Formula	System	Method	Remark	Result
two-atom system of uncharged He and Pd in free space	lowest electronic state found, head-on collision, by centre-of-mass energy	scalar-relativistic PBE0	not checked against measurements	distance of closest approach (at 1000 eV) 0.2724 Å; distance of closest approach (at 3000 eV) 0.1534 Å
two-atom system of uncharged K and Ba in free space	lowest electronic state found, head-on collision, by centre-of-mass energy	scalar-relativistic PBE0	not checked against measurements	distance of closest approach (at 1000 eV) 0.606 Å; distance of closest approach (at 3000 eV) 0.4155 Å
an isolated pair of neutral H and Ca atoms	lowest electronic state found, head-on collision, by centre-of-mass energy	scalar-relativistic CCSD(T)	not checked against measurements	distance of closest approach (at 1 eV) 1.353 Å; distance of closest approach (at 3 eV) 1.213 Å; distance of closest approach (at 10 eV) 0.949 Å; distance of closest approach (at 30 eV) 0.678 Å; distance of closest approach (at 100 eV) 0.4446 Å; distance of closest approach (at 300 eV) 0.2724 Å
an isolated pair of neutral Ne and Al atoms	lowest electronic state found, head-on collision, by centre-of-mass energy	scalar-relativistic MP2	not checked against measurements	distance of closest approach (at 1000 eV) 0.3344 Å; distance of closest approach (at 3000 eV) 0.2022 Å
two-atom system of uncharged Ti and Lu in free space	lowest electronic state found, head-on collision, by centre-of-mass energy	scalar-relativistic Hartree-Fock	not checked against measurements	distance of closest approach (at 3 eV) 2.045 Å; distance of closest approach (at 10 eV) 1.674 Å; distance of closest approach (at 30 eV) 1.369 Å; distance of closest approach (at 100 eV) 1.072 Å; distance of closest approach (at 300 eV) 0.837 Å; distance of closest approach (at 1000 eV) 0.612 Å
two-atom system of uncharged Li and Cu in free space	lowest electronic state found, head-on collision, by centre-of-mass energy	scalar-relativistic PBE0	not checked against measurements	distance of closest approach (at 1 eV) 1.466 Å; distance of closest approach (at 3 eV) 1.315 Å; distance of closest approach (at 10 eV) 1.071 Å; distance of closest approach (at 30 eV) 0.845 Å; distance of closest approach (at 100 eV) 0.617 Å; distance of closest approach (at 300 eV) 0.4232 Å
two-atom system of uncharged Mg and Au in free space	lowest electronic state found, head-on collision, by centre-of-mass energy	scalar-relativistic CCSD(T)	not checked against measurements	distance of closest approach (at 1 eV) 1.877 Å; distance of closest approach (at 3 eV) 1.762 Å; distance of closest approach (at 10 eV) 1.553 Å; distance of closest approach (at 30 eV) 1.314 Å; distance of closest approach (at 100 eV) 1.041 Å; distance of closest approach (at 300 eV) 0.791 Å
two-atom system of uncharged V and Sb in free space	lowest electronic state found, head-on collision, by centre-of-mass energy	scalar-relativistic CCSD(T)	not checked against measurements	distance of closest approach (at 1000 eV) 0.611 Å; distance of closest approach (at 3000 eV) 0.4281 Å
two-atom system of uncharged Tc and I in free space	lowest electronic state found, head-on collision, by centre-of-mass energy	scalar-relativistic LDA	not checked against measurements	distance of closest approach (at 1 eV) 1.921 Å; distance of closest approach (at 3 eV) 1.856 Å; distance of closest approach (at 10 eV) 1.708 Å; distance of closest approach (at 30 eV) 1.501 Å; distance of closest approach (at 100 eV) 1.228 Å; distance of closest approach (at 300 eV) 0.968 Å
two-atom system of uncharged B and C in free space	lowest electronic state found, head-on collision, by centre-of-mass energy	scalar-relativistic ωB97M-V	not checked against measurements	distance of closest approach (at 1 eV) 1.055 Å; distance of closest approach (at 3 eV) 1.009 Å; distance of closest approach (at 10 eV) 0.896 Å; distance of closest approach (at 30 eV) 0.733 Å; distance of closest approach (at 100 eV) 0.4922 Å; distance of closest approach (at 300 eV) 0.3152 Å
two-atom system of uncharged Kr and La in free space	lowest electronic state found, head-on collision, by centre-of-mass energy	scalar-relativistic MP2	not checked against measurements	distance of closest approach (at 1 eV) 2.630 Å; distance of closest approach (at 10 eV) 1.948 Å; distance of closest approach (at 30 eV) 1.621 Å; distance of closest approach (at 100 eV) 1.269 Å; distance of closest approach (at 300 eV) 0.962 Å; distance of closest approach (at 1000 eV) 0.697 Å
an isolated pair of neutral Cr and Ta atoms	lowest electronic state found, head-on collision, by centre-of-mass energy	scalar-relativistic ωB97M-V	not checked against measurements; lacks spin-orbit coupling, which matters here	distance of closest approach (at 1 eV) 1.712 Å; distance of closest approach (at 3 eV) 1.601 Å; distance of closest approach (at 10 eV) 1.425 Å; distance of closest approach (at 30 eV) 1.250 Å; distance of closest approach (at 100 eV) 1.034 Å